compound  system  functional  remark  result
[MoO2(OH)(H2O)3]⁺ = [MoO2(OH)2(H2O)] + H2O + H⁺ (aqueous)  -  ωB97M-V/C-PCM//B3LYP-D4 with no outer waters and a literature proton hydration energy  the same calculation in ωB97M-V/SMD missed its lab check  acid dissociation constant (pKa) at 25 °C -9.9
MnCl2(10-14) facet  reaction Mn* + Cl* + CH4(g) → Mn(CH3)* + HCl(g) at a top Mn atom (originally bonded to 5 Cl), 1.58 nm² surface cell  rev-vdW-DF2//r2SCAN+rVV10  not checked against measurements  ligand uptake energy (negative = exothermic) 2.59 eV
O/TiN(111) (1 ML in bulk-continuation N sites, 1/3 of the O present as OH)  N atom (in C6H20N3Sn, which has no bond to the surface; bonded to H, 2 C and Sn; donating an H bond to O; one of 2 alike) of reacted Sn(NMe2)4 (split into C6H20N3Sn (with H2 from the slab, with no bond to the surface) and C2H7N (with H from the slab, with no bond to the surface)), adsorbed at a surface density of 1.08 × 10¹⁴ per cm²  r2SCAN+rVV10  an idealized termination; other products may be lower  N-H bond distance 1.02 Å; N-C bond distance 1.47 Å; N-Sn bond distance 2.47 Å; H···acceptor distance of the hydrogen bond donated to O 2.22 Å; Δz above the uppermost heavy atom of the adsorbate-free surface 2.4 Å
hydroxylated m-ZrO2(-111) with 4.5 bridging OH/nm²  reaction O-H* + HfCl4 → O-HfCl3* + HCl at a full inhibitor layer of butanethiol (bound by BuSH + OH* → C4H9S* + H2O; 3.0 per nm²), 1.33 nm² supercell  r2SCAN+rVV10  not checked against measurements; from a constrained structure, not a true saddle; the products lie above the transition state  E_TS − E(separated reactants) -1.39 eV; change in transition-state energy on inhibition, inhibited minus uninhibited, most favourable site on each surface 0.98 eV